DFT results

triclinic C10H12N4O5Se [P1]; HISS; calculated Eg 4.52 eV